crystal  symmetry  theory  result
Ta6Ni16Ge7C  Fm-3m  DFT (r2SCAN)  volumetric mass density 11.60 g/cm3; atomization energy per atom 5.67 eV atom⁻¹; N(E_F) 0.57 per eV per atom
In3 Pt3 Sn4  Im-3m, #229  DFT (r2SCAN)  volumetric mass density 10.68 g/cm3; decomposition energy (negative if stable) 100 meV atom⁻¹; atomization energy per atom 4.13 eV atom⁻¹; N(E_F) 0.30 per eV per atom
CuMg7Hg23BS32  Cm  HSEsol  volumetric mass density 6.47 g/cm3; decomposition energy (negative if stable) 38 meV atom⁻¹
P12 Si10 Ti1  P3m1, #156  DFT (r2SCAN)  volumetric mass density 2.41 g/cm3; decomposition energy (negative if stable) 27 meV atom⁻¹; atomization energy per atom 4.26 eV atom⁻¹
Ge4 K1 Ni4 Sc16 Te16  P2/m, #10  r2SCAN+rVV10  volumetric mass density 5.31 g/cm3; decomposition energy (negative if stable) 32 meV atom⁻¹; atomization energy per atom 4.77 eV atom⁻¹; N(E_F) 0.17 per eV per atom
Br2 Ca1 Sb2  R-3m, #166  vdW-DF3-opt2  volumetric mass density 4.36 g/cm3; decomposition energy (negative if stable) 55 meV atom⁻¹
Ca4 Ni3 O12  P-1, #2  r2SCAN+U+rVV10  volumetric mass density 3.90 g/cm3; decomposition energy (negative if stable) 77 meV atom⁻¹
CsTaSe3  P63mc  r2SCAN+rVV10  volumetric mass density 6.07 g/cm3; decomposition energy (negative if stable) 5 meV atom⁻¹; atomization energy per atom 4.62 eV atom⁻¹
Al1 Li4 N6 Si1 Sr2 Y1  Cm, #8  DFT (r2SCAN)  volumetric mass density 3.93 g/cm3; decomposition energy (negative if stable) 90 meV atom⁻¹; atomization energy per atom 4.50 eV atom⁻¹
Mg2Co2NiSi  Cmcm  DFT-PBEsol  volumetric mass density 5.52 g/cm3; decomposition energy (negative if stable) 22 meV atom⁻¹; N(E_F) 0.64 per eV per atom
Sc4HfN5  Immm  DFT (r2SCAN)  volumetric mass density 6.25 g/cm3; decomposition energy (negative if stable) 6 meV atom⁻¹; atomization energy per atom 6.83 eV atom⁻¹; N(E_F) 0.13 per eV per atom
C3 Nb4 Zn1  P6_3/mmc, #194  DFT (r2SCAN)  volumetric mass density 7.63 g/cm3; decomposition energy (negative if stable) 42 meV atom⁻¹; atomization energy per atom 6.83 eV atom⁻¹; N(E_F) 0.16 per eV per atom